Simulation summary

Crystal	Symmetry	Method	Onset of the high-absorption region (α ≥ 10/μm) [eV]	R(589 nm) [%]	n(589 nm)	Extinction coefficient κ (λ = 589 nm)	n(193 nm)	Extinction coefficient κ (λ = 193 nm)
Cu4ZnCdGe2S4Te4	P1	r²SCAN	1.346	28.79	3.047	0.860	1.961	2.022